According to r2SCAN + Kubo-Greenwood on PBEsol geometries, random vacancies on the Si sublattice of SiTi in Pnma (24% Si-site defects, equivalent to 12.0 in every 100 lattice sites, spins initialized ferromagnetically, lattice vibrations neglected, direction-averaged) (remark: may be somewhat high, as the method gives the perfect crystal a resistivity too; the host has few or slow carriers, so it may be off severalfold; some moments ended antiparallel, which may not be the lowest order; the lattice partly rebuilt itself on relaxing; a cell changed shape, which a film might not allow; not fully relaxed; this functional tends to overestimate metals' moments; relaxed without spin) has a residual resistivity ρ_↑ of the spin channel parallel to the initial magnetic moments of 380 μΩ·cm and a residual resistivity ρ_↓ of the spin channel antiparallel to the initial magnetic moments of 400 μΩ·cm. At the r2SCAN + Kubo-Greenwood on PBEsol geometries level, Co65W35 (amorphous) (MQ model, initial moments aligned, static atoms) (remark: the same calculation in PBEsol missed its lab check on glasses; not fully relaxed; this functional tends to overestimate metals' moments; a learned potential made the glass) shows a ρ0 of the parallel-spin channel alone, relative to the starting moments of 280 μΩ·cm and a ρ0 of the antiparallel-spin channel alone, relative to the starting moments of 310 μΩ·cm. At the LDA + Kubo-Greenwood on PBEsol geometries level, randomly distributed Nb_Al substitutional defects in AlNi in Pm-3m (12% Al-site defects, equivalent to 6.1 in every 100 lattice sites, spins initialized ferromagnetically, lattice vibrations neglected, direction-averaged) shows a residual resistivity ρ_↑ of the spin channel parallel to the initial magnetic moments of 150 μΩ·cm and a residual resistivity ρ_↓ of the spin channel antiparallel to the initial magnetic moments of 150 μΩ·cm. According to LDA + Kubo-Greenwood on PBEsol geometries, anti-site disordering in AlRu in Pm-3m (S = 0.00 on a scale from 0 (random) to 1 (ordered), ferromagnetic start, no lattice vibrations, directional average) (remark: not checked against measurements; a cell changed shape, which a film might not allow; it may no longer have this structure; relaxed without spin) has a residual resistivity ρ_↑ of the spin channel parallel to the initial magnetic moments of 360 μΩ·cm and a residual resistivity ρ_↓ of the spin channel antiparallel to the initial magnetic moments of 360 μΩ·cm. At the PBEsol + Kubo-Greenwood level, randomly distributed Ni_Si substitutional defects in Ni2Si in Pnma (36% Si-site defects, equivalent to 12.0 in every 100 lattice sites, spins initialized ferromagnetically, lattice vibrations neglected, direction-averaged) (remark: a cell changed shape, which a film might not allow) shows a residual resistivity ρ_↑ of the spin channel parallel to the initial magnetic moments of 120 μΩ·cm and a residual resistivity ρ_↓ of the spin channel antiparallel to the initial magnetic moments of 120 μΩ·cm.